Calculated properties

Compound & Symmetry & System & Functional & ΔE vs. the undeformed cell [meV per atom] & Stress along the uniaxial loading direction (positive for tension) [GPa] \\
\hline
TaW3Mo2 & Cm & -2% uniaxial strain along [010] & CHGNet 0.3.0 (machine-learned potential) & 2.408 & -2.433 \\